Calculated properties

- VIr8Ni2 in No. 12: GGA-PBEsol bulk modulus B 340 GPa
- K2AuCoO4 in No. 38: GGA-PBEsol bulk modulus B 36 GPa
- TaNbAs2 in No. 7: PET-MAD-S 1.6 (machine-learned potential) bulk modulus B 157 GPa
- Cu3AgSi2Se6 in No. 1: PET-OMat-S (machine-learned potential) bulk modulus B 60 GPa